Computed values

DFT-PBEsol predicts that a random distribution of Zr on the Ta sublattice of tantalum (Im-3m) (concentration of 12.0 per 100 host sites) has a typical Zr–Zr NN distance of 3.10 Å, a typical separation of Zr from its nearest Ta neighbour of 2.88 Å and a typical Ta–Ta NN distance of 2.80 Å.